Task: estimate the r²SCAN+rVV10//rev-vdW-DF2 result for cyclo[C(CHC)CHCHCHCHCH](ads) + O(ads) → cyclo[C(CC)CHCHCHCHCH](ads) + OH(ads) on Ru(10-15) (remark: not checked against measurements).
Answer: reaction energy at infinite separation of the adsorbed species 0.36 eV

Task: estimate the rev-vdW-DF2//r²SCAN+rVV10 result for the etch step (*O)3Zr(OH) + HF(g) → (*O)3ZrF + H2O(g) (HF replacing OH; Zr in place of the reacting Si atom) on (101)-oriented α-cristobalite SiO2 with 4.9 single surface silanol groups per square nanometer (in-plane cell area of 1.63 nm²) (remark: not checked against measurements).
Answer: energy of the separated products relative to the separated reactants -0.50 eV, final-state energy relative to the separated reactants (products still adsorbed) -1.17 eV and E_des of the gaseous product 0.68 eV

Task: estimate the r²SCAN+rVV10//rev-vdW-DF2 result for the elementary step N2H4* + * → NH2NH* + H* on W(110) (remark: not checked against measurements).
Answer: reaction energy at infinite separation of the adsorbed species -1.48 eV

Q: What does RPBE//rev-vdW-DF2 give for the dissociation step *SiH2(CH3)2 → *SiH2CH3 + *CH3 on the (110) facet of Mo (remark: not checked against measurements)?
A: The reaction energy at infinite separation of the adsorbed species is -0.47 eV.

Q: What does rev-vdW-DF2//r²SCAN+rVV10 give for the reaction SiH2Cl* → SiH2* + Cl* (decomposition of an adsorbed fragment; the group's Cl moves to a surface Si atom that is three or more bonds from its site, and its Si atom bonds to a surface Si atom that is two bonds from its site) at the two atoms of one dimer (Si-SiH2Cl and Si-Cl) on otherwise clean Si(001)-2×1 under +3.0% in-plane strain (surface supercell of 2.51 nm²) (remark: not checked against measurements; a bare dimer is flat rather than buckled in some state; its electronic state is in doubt; on this stretched face a flat dimer may be lower; the path was followed in a higher electronic state)?
A: The reaction energy is -0.25 eV.

Q: What does RPBE//rev-vdW-DF2 give for the reaction BCl* + H* → HCl* + B* on Ir(111) (remark: not checked against measurements)?
A: The reaction energy at infinite separation of the adsorbed species is 1.95 eV.

Task: estimate the r²SCAN+rVV10 result for the reaction [C2H3O2]* + MoO2Br2 → Br* + [C2H3O2]MoO2Br at a full inhibitor layer of acetic acid (bound by AcOH + NH2* → C2H3O2* + NH3; 4.3 per nm²) on amorphous Si3N4 with 4.3 NH2 and 4.3 NH per nm² (1.16 nm² cell) (remark: not checked against measurements; its edge-sharing tetrahedra may be unusually reactive; one patch of a glass that a learned potential made; the slab has a lower form).
Answer: ΔEr for forming the adsorbed products from the non-interacting reactants 0.05 eV

Task: estimate the optB88-vdW//r²SCAN+rVV10 result for the reaction O-H* + MoO2Cl2 → O-MoO2Cl* + HCl on a-TiO2 slab with 4.1 surface OH per nm² (supercell area of 1.46 nm²) (remark: not checked against measurements; one patch of a glass that a learned potential made).
Answer: ΔEr for forming the adsorbed products from the non-interacting reactants -1.04 eV, energy of the separated products relative to the separated reactants -0.55 eV and energy of desorption of the volatile product 0.49 eV

Q: What does optB88-vdW//r²SCAN+rVV10 give for the reaction O-H* + B2H6 → O-B2H5* + H2 on a-HfO2 slab with 6.7 surface OH per nm² (supercell area of 1.19 nm²) (remark: not checked against measurements; one patch of a glass that a learned potential made; other bonds change too)?
A: The ΔEr for forming the adsorbed products from the non-interacting reactants is -0.73 eV, the energy of the separated products relative to the separated reactants is -0.63 eV and the energy of desorption of the volatile product is 0.10 eV.

Q: What does r²SCAN+rVV10//rev-vdW-DF2 give for *WOI → *WI + *O on t-WSi2(112) (tetragonal phase, Si-terminated) (remark: this method puts whole depositions too far uphill; the surface itself rearranges)?
A: The reaction energy at infinite separation of the adsorbed species is 0.03 eV.

Q: What does r²SCAN+rVV10 give for the reaction OH* + H2 → H* + H2O on native oxide of Co metal (wurtzite CoO(0001) model, 5.7 bridging OH groups per nm²) (supercell area of 1.40 nm²) (remark: not checked against measurements)?
A: The ΔEr for forming the adsorbed products from the non-interacting reactants is 0.04 eV, the energy of the separated products relative to the separated reactants is 1.33 eV, the ΔEr for non-interacting reactants going to non-interacting products, with the surface annealed is 0.99 eV and the energy of desorption of the volatile product is 1.29 eV.

Task: estimate the rev-vdW-DF2//r²SCAN+rVV10 result for the reaction [C4H9S]* + Mo(cht)(CO)3 → [C4H9S]Mo(cht)(CO)2* + CO (Mo(cht)(CO)3 = tricarbonyl(cycloheptatriene)molybdenum) at a full inhibitor layer of butanethiol (bound by BuSH → C4H9S* + ½ H2; 5.6 per nm²), less one molecule per cell, on bare TiN(100) (1.78 nm² cell) (remark: not checked against measurements; a spectator ligand has slipped on or left its metal; the reference layer relaxed to a lower form).
Answer: energy of the separated products relative to the separated reactants 2.58 eV

Q: What does RPBE//rev-vdW-DF2 give for the elementary step CH3NCH2* + * → CH3NCH* + H* on Cu(111) (remark: not checked against measurements)?
A: The reaction energy at infinite separation of the adsorbed species is 0.57 eV.

Task: estimate the PBE0-D3(BJ) on r²SCAN+rVV10 geometries result for the reaction Al-O + H2 → Al-H + H-O of one molecule with one Al-O bond in Al2O3 with an amorphous structure (lowest value found among bonds of this type) (remark: the same calculation in r2SCAN+rVV10 missed its lab check on reaction energies; a learned potential made the glass; the search is unsure in glasses with a metal; includes a lasting rearrangement of the glass).
Answer: overall reaction energy from the free gas molecule and guest-free glass to the product (negative if downhill) 0.26 eV

Q: What does rev-vdW-DF2 on r²SCAN+rVV10 geometries give for the reaction Si-N + H2O → Si-OH + H-N of one molecule with one Si-N bond in amorphous SiCN:H with a hydrogen content of 39 at.% (simulation cell Si36N22C28H54) (for one representative 1.72 Å Si–N bond, attacked Si coordinated by 4 N, leaving N by 3 Si, at 120° and 127° to the breaking bond) (remark: the same calculation in r2SCAN+rVV10 missed its lab check on reaction energies; the glass is a bond-switching model; other bonds change too; the attacked bond doesn't fully break)?
A: The overall reaction energy from the free gas molecule and guest-free glass to the product (negative if downhill) is 0.93 eV.

Task: estimate the RPBE//rev-vdW-DF2 result for the surface reaction Al(CH3)3* + TiBr4* → Al(CH3)3Br* + TiBr3* on the Al-terminated γ-TiAl(110) surface (remark: this method puts whole depositions too far uphill; may include the slab's own magnetism).
Answer: reaction energy at infinite separation of the adsorbed species 0.12 eV

Task: estimate the rev-vdW-DF2 result for cyclo[CCCH2CH2CCCH2CH](ads) + O(ads) → cyclo[CCCH2CHCCCHCH2](ads) + OH(ads) on Rh(211) (remark: not checked against measurements).
Answer: reaction energy at infinite separation of the adsorbed species -0.19 eV

Task: estimate the rev-vdW-DF2 result for CH2C_ads → CH2_ads + C_ads on Ni2Si(100) (δ phase, Ni surface termination, Miller indices for b < a < c) (remark: not checked against measurements).
Answer: reaction energy at infinite separation of the adsorbed species 1.15 eV

Q: What does rev-vdW-DF2 give for Al(CH3CH(CH2)CH3)3(ad) + RhCl(PF3)2(ad) → Al(CH3CH(CH2)CH3)3Cl(ad) + Rh(PF3)2(ad) on RhAl(110) (Al/Rh-terminated) (remark: this method puts whole depositions too far uphill)?
A: The reaction energy at infinite separation of the adsorbed species is -0.48 eV.

Task: estimate the r²SCAN+rVV10//rev-vdW-DF2 result for the decomposition of chemisorbed or physisorbed CH3CH2NHCH3 to surface-bound CH3CHNHCH3 and H on Ni/Si-terminated NiSi(111) (remark: not checked against measurements).
Answer: reaction energy at infinite separation of the adsorbed species -0.43 eV

Task: estimate the rev-vdW-DF2 result for decomposition of adsorbed Al(CH2CHCH2)(CH3)2 to adsorbed Al(CH3)2 and adsorbed CH2CHCH2 on Al/Ni-terminated NiAl(110) (remark: this method puts whole depositions too far uphill).
Answer: reaction energy at infinite separation of the adsorbed species -0.15 eV

Q: What does PBE0-D3(BJ) on r²SCAN+rVV10 geometries give for the reaction Si-C + NH3 → Si-NH2 + H-C of one molecule with one Si-C bond in hydrogen-free silicon oxycarbide glass with 9 atomic percent carbon (simulated as Si42C10O64) (at one bond of length 1.94 Å chosen for a low saddle-point energy, nearest neighbours 3 O and 1 C for the attacked Si and 4 Si for the leaving C (at 106°, 110° and 114° relative to the bond)) (remark: the same calculation in r2SCAN+rVV10 missed its lab check on reaction energies; the glass is a bond-switching model)?
A: The overall reaction energy from the free gas molecule and guest-free glass to the product (negative if downhill) is -0.77 eV.

Task: estimate the optB88-vdW//rev-vdW-DF2 result for the reaction Ta(N(CH3)2)3* → Ta(N(CH3)2)2* + N(CH3)2* on N-terminated ε-TaN(10-11) (remark: this method puts whole depositions too far uphill).
Answer: reaction energy at infinite separation of the adsorbed species -0.43 eV

Task: estimate the optB88-vdW//rev-vdW-DF2 result for the reaction TaI5* + AlH2* → TaI4* + AlH2I* on Al-terminated Al3Ta(110) (remark: this method puts whole depositions too far uphill).
Answer: reaction energy at infinite separation of the adsorbed species -1.74 eV